Simulation summary

The Zn$_{\mathrm{Zr}}$ defect in ZrC (space group Fm$\bar{3}$m) was studied in RPBE on r2SCAN geometries (remark: not checked against measurements), where its solution energy of Zn relative to bulk Zn and bulk Zr equals 6.23 eV.